NiAl (space group Pm-3m), vacancy-assisted Si migration, substituting for Al, as a complex with a vacant Al site | DFT (r2SCAN) (remark: not checked against measurements) | solute-vacancy binding energy (positive if they attract): 0.11 eV
Ti2N (space group P4_2/mnm), vacancy-assisted Al migration, substituting for Ti, as a complex with a vacant Ti site | PBEsol on r²SCAN geometries (remark: not checked against measurements) | solute-vacancy binding energy (positive if they attract): 0.27 eV
HfN (space group Fm-3m), vacancy-assisted Pt migration, substituting for N, as a complex with a vacant N site | DFT (r2SCAN) (remark: not checked against measurements) | solute-vacancy binding energy (positive if they attract): 0.07 eV
NbN (space group P-6m2), vacancy-assisted Cu migration, substituting for N, as a complex with a vacant N site | RPBE on r²SCAN geometries (remark: not checked against measurements) | solute-vacancy binding energy (positive if they attract): 0.62 eV